Formula  Case  Theory  Remark  Average bond length for the stretching mode [Å]
α-cristobalite SiO2(101) surface with 4.9 single silanol groups per nm²  band of the Si-O stretch of OH bonded to Ga and Si (one mode per cell) at the reacting site after the step O-H* + GaMe3 → O-GaMe2* + CH4, slab model with a cell area of 1.6 nm²  GGA-PBEsol  the product may have lower forms  1.670